Calculated properties

According to HSE06, a pair made of a sulfur dopant on a nitrogen site and the gallium vacancy in wurtzite GaN (space group P6_3mc, #186) (charge -1, spin 1/2, about C1 symmetry, nucleus: Ga with 4 N at 1.93 to 1.95 Å, 1.93 Å from the atom with the most spin) (remark: the isotropic part lacks core polarization) has a smallest-magnitude principal value of the ⁶⁹Ga hyperfine tensor of -102 MHz, a gallium-69 hyperfine parameter along the principal axis of second-strongest coupling of -105 MHz and a principal value of A(⁶⁹Ga) with the greatest magnitude of -106 MHz.
At the HSE06 level, a pair made of a sulfur dopant on an oxygen site and the gallium vacancy in monoclinic Ga2O3 (charge 0, spin 1/2, on the Ga site with 4 O at a mean 1.84 Å and the O site with 3 Ga at a mean 1.87 Å, about C1 symmetry, nucleus: Ga with 6 O at 1.95 to 2.13 Å, 3.43 Å from the atom with the most spin) (remark: a lower, rearranged state exists; the isotropic part lacks core polarization) shows a smallest-magnitude principal value of the ⁶⁹Ga hyperfine tensor of -27.1 MHz, a gallium-69 hyperfine parameter along the principal axis of second-strongest coupling of -27.5 MHz and a principal value of A(⁶⁹Ga) with the greatest magnitude of -27.8 MHz.
At the HSE06 level, a pair made of an arsenic dopant on a silicon site and a gallium dopant on a silicon site in quartz (SiO2) (space group P3_221, #154) (charge -1, spin 1/2, about C1 symmetry, nucleus: Ga with 4 O at 1.80 to 1.82 Å, part of the defect, 3.25 Å from the atom with the most spin) (remark: this charge is never the stable one; the isotropic part lacks core polarization) shows a smallest-magnitude principal value of the ⁶⁹Ga hyperfine tensor of 58.8 MHz, a gallium-69 hyperfine parameter along the principal axis of second-strongest coupling of 59.0 MHz and a principal value of A(⁶⁹Ga) with the greatest magnitude of 69.0 MHz.
According to HSE06, a pair made of a gallium-on-arsenic antisite and a nitrogen dopant on an arsenic site in ZB GaAs (charge -1, spin 1/2, about C1 symmetry, nucleus: Ga with 3 As at 2.44 to 2.48 Å and 1 Ga at 2.50 Å, 2.5 Å from the atom with the most spin) (remark: the isotropic part lacks core polarization) has a smallest-magnitude principal value of the ⁶⁹Ga hyperfine tensor of 416 MHz, a gallium-69 hyperfine parameter along the principal axis of second-strongest coupling of 419 MHz and a principal value of A(⁶⁹Ga) with the greatest magnitude of 591 MHz.
At the HSE06 level, a pair made of a boron dopant on an aluminum site and a gallium dopant on an aluminum site in w-AlN (charge +1, spin 1/2, about C1 symmetry, nucleus: Ga with 4 N at 1.93 to 2.04 Å, part of the defect, 3.74 Å from the atom with the most spin) (remark: the isotropic part lacks core polarization) shows a smallest-magnitude principal value of the ⁶⁹Ga hyperfine tensor of -0.19 MHz, a gallium-69 hyperfine parameter along the principal axis of second-strongest coupling of -1.19 MHz and a principal value of A(⁶⁹Ga) with the greatest magnitude of -1.28 MHz.
According to HSE06, a pair made of a lithium dopant on a zinc site and fluorine in an interstitial position in monoclinic ZnGaInO4 (space group P2/m, #10) (Ga and Zn ordered in rows, charge +1, spin 3/2, about C1 symmetry, nucleus: Ga with 5 O at 1.85 to 2.07 Å, 4.31 Å from the atom with the most spin) (remark: the isotropic part lacks core polarization) has a smallest-magnitude principal value of the ⁶⁹Ga hyperfine tensor of -36.8 MHz, a gallium-69 hyperfine parameter along the principal axis of second-strongest coupling of -38.1 MHz and a principal value of A(⁶⁹Ga) with the greatest magnitude of -40.5 MHz.